Calculated properties

m-hafnium oxide, Ba_Hf-Zr_Hf associate, charge -2, atom: O with 1 Zr at 1.93 Å, 1 Hf at 2.05 Å and 1 Ba at 2.40 Å, 1.9 Å from the defect
functional: r2SCAN
ground-state q_Bader(O): -1.27 e
change in O Bader charge relative to the perfect crystal: 0.02 e